Simulation summary

1. hexagonal TiCuAl [P$\bar{6}$2m]: DFT (r2SCAN) ε′(633 nm) -0.06, optical dielectric constant (imaginary part, 633 nm) 23